Compound & Space group & Case & Method & Remark & Result \\
\hline
wurtzite Al$_{0.75}$Sc$_{0.25}$N with 50% Ga on the cation sublattice & - & stress-free, one quasi-random Ga24Sc12Al12N48 cell & r²SCAN+rVV10 & this method missed its lab check & electronic dielectric constant in the basal plane 5.36; out-of-plane optical dielectric constant (parallel to c) 5.54 \\
Ru (0001), bare & - & inhibitor layer of (dimethylamino)trimethylsilane (bound by SiMe3(NMe2) → SiC5H14N* + ½ H2), 1.57 nm² cell & r²SCAN+rVV10 & this method missed its lab check on layers' densities and losses & reaction energy per additional molecule on increasing the coverage from 0 to 0.6 nm⁻² -1.65 eV; reaction energy per additional molecule on increasing the coverage from 0.6 to 1.3 nm⁻² -1.39 eV; reaction energy per additional molecule on increasing the coverage from 1.3 to 1.9 nm⁻² -1.24 eV; reaction energy per additional molecule on increasing the coverage from 1.9 to 2.5 nm⁻² -0.09 eV \\
reaction ZrCl2* → ZrCl* + Cl* on Si-terminated ZrSi2(021) (axes c < a < b) & - & - & harmonic transition-state theory on optB88-vdW//rev-vdW-DF2 & the same calculation in rev-vdW-DF2 missed its lab check on barriers; the barrier may be too low, as DFT didn't follow the whole path & log10 of the forward rate constant in s⁻¹ at 200 °C 3.8; log10 of the forward rate constant in s⁻¹ at 300 °C 5.4; log10 of the forward rate constant in s⁻¹ at 400 °C 6.5; common logarithm of the rate constant of the back reaction in s⁻¹ per site, at 300 °C and unit coverages 6.2 \\
N–O bond scission of NO* to N* + O* over the Si termination of tetragonal MoSi$_{2}$(112) & - & - & r²SCAN+rVV10//rev-vdW-DF2 & the same calculation in rev-vdW-DF2 missed its lab check; the surface itself rearranges & activation barrier relative to the adsorbed reactant 0.19 eV \\
a free-standing (110) film of 12 cation layers cut from tetragonal (P42/nmc) HfO2 & - & indexed on a 3.6 × 3.6 × 5.2 Å cell, bare & r²SCAN+rVV10 & not checked against measurements; it may have no barrier to the lower form; only metastable & mean Bader charge of the cations in cation layer 1, counted inward from the surface and averaged over the two faces 2.58 e; mean Bader charge of the cations in cation layer 2, counted inward from the surface and averaged over the two faces 2.65 e; mean Bader charge of the cations in cation layer 3, counted inward from the surface and averaged over the two faces 2.67 e; mean Bader charge of the cations in cation layer 4, counted inward from the surface and averaged over the two faces 2.67 e; mean Bader charge of the cations in cation layer 5, counted inward from the surface and averaged over the two faces 2.67 e; mean Bader charge of the cations in cation layer 6, counted inward from the surface and averaged over the two faces 2.67 e \\
bimolecular oxidative-addition reaction between Rh(CH$_{2}$CHCH$_{2}$)(CO)$_{2}$(g) and SiH$_{2}$Cl$_{2}$(g) producing RhH(CH$_{2}$CHCH$_{2}$)(SiHCl$_{2}$)(CO)$_{2}$(g) & - & - & ωB97M-V//ωB97X-D3(BJ) & - & Eckart transmission coefficient for the highest-energy transition state at 100 °C 1; Eckart transmission coefficient for the highest-energy transition state at 200 °C 1; Eckart transmission coefficient for the highest-energy transition state at 300 °C 1; Eckart transmission coefficient for the highest-energy transition state at 400 °C 1 \\
bare α-Al2O3(0001) & - & surface Al atom (bonded to 3 O, and to Cl of the adsorbate; 0.2 Å above the adsorbate-free surface's top heavy atom; one of 2 alike) beside intact adsorbed SiH2Cl2, coverage 0.73 per nm² & PBEsol ΔSCF on r²SCAN+rVV10 geometries & its lab check passed, but had no case like this; at best metastable, as a reacted form is lower & XPS chemical shift of Al 2p3/2 from the substrate component 0.29 eV \\
V_N in a TaN(001)/a-HfO$_{2}$/TaN(001) stack & - & in the electrode's outer plane at interface 1, at a site bonded to 1 Hf + 5 Ta, 8.0×10¹³ per cm² & DFT-PBEsol & one site in one model; only its sign was checked against measurements & Δφ$_{bn}$ (positive if EWF rises) -0.09 eV \\
zinc blende indium phosphide & - & Si interstitial, charge +2, no free-carrier scattering, 1e20 defects/cm³ & HSE06 (partly with r²SCAN force constants) + T-matrix and Boltzmann transport & the same calculation in r2SCAN missed its lab check on dopants that give free carriers; the defect's scattering is probably a little low & phononic thermal conductivity k$_{ph}$ at 200 K 41.2 W/mK; phononic thermal conductivity k$_{ph}$ at 400 K 22.7 W/mK; phononic thermal conductivity k$_{ph}$ at 600 K 16.0 W/mK \\
Si(100)-(2×1) surface with one NH$_{2}$ and one H per dimer (all NH$_{2}$ on the same side of the dimer row) & - & etch step (*Si)2(*SiH)Si(NH2) + HF(g) → (*Si)2SiF(NH2) + *SiH2 (HF breaking the Si-Si dimer bond), 1.18 nm² cell & r²SCAN+rVV10 & - & final-state length of the newly formed Si–F bond 1.62 Å; final-state length of the newly formed Si–H bond 1.48 Å \\
BaPd4B & Pnma & r2SCAN structure, axes b < a < c & LAK & - & ballistic conductance per unit area across the (111) plane 0.261 ×10¹⁵ S/m² \\
amorphous InGaZnO$_{4}$ cooled from the melt at 3 K/ps & - & In atom (bonded to 6 O at 2.13 to 2.40 Å), defect-free, quenched sample 1 & DFT (r2SCAN) & such values missed their lab check, which had only other elements; a learned potential made the glass & indium-115 quadrupolar coupling C_Q 155 MHz; quadrupolar asymmetry 0.52 \\
amorphous 1:1:2 indium-gallium-zinc oxide & - & O atom (of a hydroxyl; neighbours Zn at 1.97 Å (which has 6 O), Ga at 2.17 Å (5 O), In at 2.22 Å (5 O); H at 1.000 Å; 1.0 Å from the defect) at interstitial H (charge -1; as a hydroxyl; nearest metals Zn at 2.5 Å, Zn at 2.5 Å, Zn at 2.6 Å, Ga at 2.7 Å and In at 2.8 Å) & LAK on r²SCAN geometries & such values missed their lab check; a learned potential made the glass; metals trap two of the electrons, and in HSE06 such forms are almost never as stable as charge +1; includes a lasting rearrangement of the glass & oxygen-17 quadrupolar coupling C_Q -4.91 MHz; quadrupolar asymmetry 0.47 \\
layered hexagonal (held flat) AlN with Zn on 8.33% of the cation sites and O on 8.33% of the anion sites & - & stress-free, one quasi-random Al44Zn4N44O4 cell & DFT (LDA) & not checked against measurements & unit-cell edge length a 3.282 Å; lattice parameter c 4.142 Å \\
gaseous SiMe(NC4H8) & - & name: methyl(pyrrolidino)silicon & ωB97X-D3(BJ) & - & vibrational zero-point energy 4.288 eV \\
reaction 2 MoOF4(g) + 3 H2(g) → Mo(s) + MoO2F2(g) + 6 HF(g) & - & - & ωB97M-V with measured sublimation enthalpies & this method missed its lab check & heat of reaction at 298 K (ΔH) 0.27 eV \\
amorphous In-Ga-Zn oxide (In:Ga:Zn = 2:1:1) & - & In atom (bonded to 4 O; to 5 O without the defect; 2.66 Å from the defect) at an O vacancy (charge 0; the missing O was bonded to 4 In; nearest metals In at 1.9 Å, In at 2.2 Å, In at 2.6 Å, In at 2.7 Å and Zn at 3.2 Å) & DFT (r2SCAN) & not checked against measurements; a learned potential made the glass; with the core hole its sign may differ & In 1s BE shift (initial state only) vs. mean In BE of the defect-free film 0.07 eV; ΔE$_{B}$(In 1s, initial state) with respect to the same site in the defect-free cell 0.18 eV \\
NiF$_{2}$ + F⁺ dissociation channel of isolated NiF$_{3}$⁺ & - & - & ωB97M-V//ωB97X-D3(BJ) & not checked against measurements; a ground state's spin is unsure & 0 K dissociation energy 5.63 eV \\
perovskite-phase SrTiO$_{3}$ & - & (110) film clamped to the lattice of LaNiO3, space group Imm2, pseudocubic axes a ≤ b, single domain at 0 K and fixed strain & r²SCAN+rVV10 with PBEsol's Born charges and ε∞ & this method missed its lab check; a very soft mode makes the permittivity uncertain normal to the film; functionals disagree over twofold along one direction; functionals disagree on whether it's polar; the cell is polar, so this may be a frozen ferroelectric's response; omits the quantum motion that keeps real SrTiO3 non-polar & average static dielectric constant 640; static dielectric constant ε$_{s}$ normal to the film plane 1400; static dielectric constant along a 900; static permittivity ε$_{b}$ 920; static dielectric constant along c 97.6 \\
amorphous 1:3:2 indium-gallium-zinc oxide & - & O atom (bonded to 2 Ga and 1 Zn; 2.83 Å from the defect) at interstitial H (charge -1; as H on metal; nearest metals In at 1.8 Å, Zn at 2.2 Å, Zn at 2.9 Å, Zn at 2.9 Å and Ga at 3.1 Å) & LAK on r²SCAN geometries & such values missed their lab check; a learned potential made the glass; usually not the lowest form at this charge; includes a lasting rearrangement of the glass & oxygen-17 quadrupolar coupling C_Q 5.00 MHz \\
am-Ga$_{2}$O$_{3}$ & - & Ga atom (neighbours O at 1.86, 1.89, 1.89, 1.97 and 2.04 Å; nearest metal Ga at 2.93 Å; 2.09 Å from the defect) at an O vacancy (charge +2; the missing O was bonded to 3 Ga; nearest metals Ga at 2.1 Å, Ga at 2.1 Å, Ga at 2.3 Å, Ga at 2.7 Å and Ga at 3.1 Å) & HSE06 ΔSCF on r²SCAN geometries & not checked against measurements; a learned potential made the glass; without the cell's charged background, about 0.2 eV higher per unit of positive charge & Ga 2p binding energy relative to the average for gallium in the defect-free film 0.30 eV \\
[SbCl(OH)$_{2}$] (solvent: water) & - & trigonal pyramidal, singlet & B3LYP-D4/C-PCM with 12 explicit outer waters & - & d$_{avg}$(Sb–Cl) 2.463 Å; mean antimony–oxygen distance for coordinated OH⁻ 1.997 Å; number of hydrogen bonds donated to outer-sphere water molecules 2; number of hydrogen bonds accepted from outer-sphere water molecules 3 \\
the gas-phase reaction Ta(NtBu)(NEt2)3 → Ta(NtBu)(NHEt)(NEt2)2 + C2H4 & - & - & PBE0-D3(BJ) & not checked against measurements & one-step enthalpy of the transition state relative to the reactants at 298 K 271.9 kJ mol⁻¹; ΔS‡ (298 K, 1 bar), one step -1 J/(mol K) \\
gas-phase dissociative ionization e⁻ + TiCp(OH) → Ti(OH)⁺ + Cp + 2 e⁻ & - & - & PBE0-D3(BJ)//ωB97X-D3(BJ) & not checked against measurements; an electronic state is unsure & thermochemical onset at 0 K 10.88 eV \\
transition state of the gas-phase protolysis Pt(CH3)2(cod) + HI → Pt(CH3)(cod)I + CH4 & - & singlet path; cod: 1,5-cyclooctadiene & ωB97X-D3(BJ) & - & imaginary frequency magnitude 1092 1/cm; Pt–H bond length (additional bond between the reactants) 1.90 Å; Mayer bond order for the additional inter-reactant Pt-H bond 0.18; net Hirshfeld charge on the first reactant moiety 0.31 e \\
free-standing 1T-SnS$_{2}$ monolayer with P at the S site & - & - & dielectric-dependent range-separated hybrid r²SCAN & one charge is never the lowest in HSE06 (negative U); such values missed their lab check & E(+1/0) - E$_{VBM}$ 1.69 eV; E$_{CBM}$ - E(+1/0) 1.89 eV; absolute (+1/0) transition level (vacuum level = 0) -6.33 eV; E(0/-1) - E$_{VBM}$ 1.89 eV; E$_{CBM}$ - E(0/-1) 1.69 eV; absolute (0/-1) transition level (vacuum level = 0) -6.13 eV \\
low-cristobalite SiO$_{2}$(101) carrying 4.9 surface-bound Cl per nm² & - & reaction SiMe3(NMe2) → SiMe3* + NMe2* (opening one of the surface's Si-O bonds; SiMe3(NMe2) = (dimethylamino)trimethylsilane), 1.63 nm² cell & rev-vdW-DF2//r²SCAN+rVV10 & not checked against measurements & energy of the adsorbed products relative to the separated reactants 2.25 eV \\
hafnon (hafnium silicate) & - & P at the O position & r²SCAN with HSE06 band edges & a further charge may be stable; this method missed its lab check & highest stable charge state 5 e; lower end of the stable charge-state range -1 e \\
3C-silicon carbide & - & W at the Si position, charge +2 & hybrid DFT (HSE06) & from a small supercell, whose images affect the defect strongly & W–C distance to the 4 nearest C neighbors 1.95 Å; W–C bond-stretching stiffness for each of the 4 C atoms closest to W 20.3 eV/Å² \\
reaction of SnCl$_{2}$ with Si$_{2}$H$_{6}$ to form Sn(SiH$_{3}$)Cl and SiH$_{3}$Cl in the gas phase & - & - & ωB97X-D3(BJ) & - & change in entropy from reactants to products at 298 K and 1 bar 10.7 J/(mol K); zero-point vibrational energy contribution to the heat of reaction 1.0 kJ mol⁻¹ \\
vanadium aluminum carbide & P6$_{3}$/mmc & Al vacancy diffusion, self-diffusion & DFT (r2SCAN) & not checked against measurements; activation energies built on it missed their lab check & migration energy in the (001) plane 0.82 eV \\
wet-etch reaction in which aqueous OH⁻ breaks the Si-Si bond of silicon modeled as a Si(OH)$_{3}$-SiH$_{3}$ cluster & - & no further explicit waters, etchant at 1 mol/L, associative path & PBE0-D3(BJ)/SMD//B3LYP-D4 & this method missed its lab check; with so few waters the separated reactants lie too high, so the etchant seems too reactive & ΔG‡(25 °C, largest rise from reactants or any earlier minimum) 59.1 kJ mol⁻¹; log10(k$_{Eyring}$/s⁻¹) per bond at 25 °C with 1 mol/L etchant 2.4 \\